DFT results

Q: What does DD-RSH-CAM give for antisite La on the Ca sublattice in AgCaLaTe3 [P2_1/m]?
A: The (+/0) CTL above the VBM is 1.35 eV and the (+/0) CTL below the CBM is 0.03 eV.

Task: estimate the r2SCAN meta-GGA result for a neutral C vacancy in Sc6CN2 [C2/m] (C-rich).
Answer: ΔE_f 2.49 eV

Task: estimate the r2SCAN+rVV10 with HSE06 band edges result for a Si dopant on an Al site in AlPS4 [P-42c] (in the growth limit that most favours this defect).
Answer: E_form at the VBM (q = +1) -0.79 eV, E_form at the VBM (q = 0) 1.46 eV and E_form at the VBM (q = -1) 4.68 eV

Task: estimate the r2SCAN meta-GGA result for the (111) surface of Co3Ga [Fm-3m] (ending in Co over Co and Co).
Answer: WF 4.43 eV

Q: What does r2SCAN meta-GGA give for the (110) surface of Gd3ScO [Pm-3m] (ending in half a plane of GdScO over 2 Gd)?
A: The local magnetic moment of the topmost Sc atoms is 0.53 Bohr magnetons and the local magnetic moment of the topmost Gd atoms is 7.00 Bohr magnetons.

Q: What does r2SCAN+rVV10 give for the (01-15) surface of La2Ga2Te [R-3m] (ending in Ga over La)?
A: The surface energy is 0.92 J/m².

Q: What does r2SCAN+U give for a neutral Cr vacancy in Ca2MnCrO6 [P-1] (site 1h at 0.5 0.5 0.5, Cr-rich)?
A: The change in total magnetic moment is -6 Bohr magnetons.

Q: What does r2SCAN meta-GGA give for a dilute solid solution of cobalt in AlC3Nb4 MAX phase (remark: it replaces Al; with a chemical potential of -0.49 eV for the replaced atom)?
A: The enthalpy of dissolution of the solute from its elemental form is 0.68 eV.